Calculated properties

With ωB97M-V//ωB97X-D3(BJ), we obtain for loss of Br⁻ from gaseous TeO₂Br₂⁻ to give TeO₂Br (remark: not checked against measurements) a dissociation energy at 0 K of 2.14 eV.
Calculations on Al(C₂H₅)F₂(a) → AlF₂(a) + C₂H₅(a), NiAl(110), Al/Ni termination with rev-vdW-DF2 yield an Al-C bond length in the transition state (breaking bond) of 2.80 angstrom, a ν_imag of the transition state (magnitude, slab frozen) of 87 1/cm, a q_ads(TS), net Bader charge of -0.35 e and a ZPVE correction to the forward barrier height of -0.03 eV.
Calculations on an unsupported 4-cation-layer ZrO₂ (111) slab cleaved from the centrosymmetric orthorhombic Pbcn phase (indices in the a, b, c = 5.0, 5.6, 5.2 Å setting, adsorbate-free) with one-shot HSE06 on r²SCAN+rVV10 orbitals and geometries (remark: not checked against measurements; the Pbcn crystal isn't quite a minimum; it may have no barrier to the lower form; only metastable) yield a surface energy (mean of both faces) of 1.22 J/m2 and a relative energy ΔE referenced to monoclinic P21/c bulk of 567.9 meV per cation.
With HSE06 ΔSCF on r²SCAN geometries, we obtain for a N–N defect pair (Nᵢ–Nᵢ) in monoclinic HfO₂ (P2₁/c) (charge -2, on the O site with 3 Hf at 2.04 to 2.14 Å, atom: N with 1 N at 1.24 Å and 4 Hf at 2.30 to 2.43 Å, part of the defect) (remark: such values missed their lab check) a ΔEB(N 1s) relative to N_O (q = -1) of 2.77 eV.
Calculations on a Ga atom (bonded to 5 O at 1.88 to 2.18 Å) in amorphous InGaZnO₄ generated with a cooling rate of 3 K/ps (melt-quench model no. 1, without defects) with LAK on r²SCAN geometries (remark: such values missed their lab check; a learned potential made the glass; the sign means little, as η is near 1) yield a ⁷¹Ga quadrupole coupling constant (C_Q) of -16.7 MHz.
Calculations on Ta substituting for one Al atom at a depth of 4.9 Å in Al/Sc-terminated Al₃Sc(111) with RPBE on rescaled rev-vdW-DF2 geometries (remark: the same calculation in rev-vdW-DF2 missed its lab check on pure metals) yield a substitution energy of Ta for Al relative to bulk Ta and bulk Al of 1.30 eV.
Calculations on a 3-atom Co cluster on Ru(0001), with a full layer of H in fcc hollows (lowest form found, including any reaction with the surface) with r²SCAN+rVV10 (remark: it reacts with the surface, and a lower structure may well be missing) yield a minimum Co–Co distance within the cluster of 2.40 angstrom, a min. distance to a surface hydrogen atom of 1.77 angstrom, a sum of the Bader charges of the cluster atoms of 1.36 e, a net spin magnetization of the cluster by Hirshfeld partitioning of 5.7 μB and an adhesion energy relative to the free cluster frozen in its supported geometry (positive = bound) of 7.55 eV.
Calculations on a Mo adatom on Rh(110) with RPBE (remark: the same calculation in r2SCAN+rVV10 missed its lab check on barriers; the adatom is metastable, as it's lower once it enters or rearranges the surface) yield an adatom migration barrier for hopping in the most favorable direction of 0.360 eV, a second-lowest directional hopping barrier for surface diffusion of 1.665 eV and an energy barrier for the exchange mechanism with a surface atom of 0.350 eV.